Cu3N in Pm-3m, Rh substituting for Cu, 1 in 24 | vdW-DF-cx (remark: doubtful: it includes the strain energy of another functional's geometry) | substitution energy 1.19 eV
ordered Sc4.5In1.5N in No. 164, Pb-on-In substitution (site 2 of 2), substitution level 1/6 | LDA | DOS near EF (about ±0.4 eV) 0.836 states/eV per atom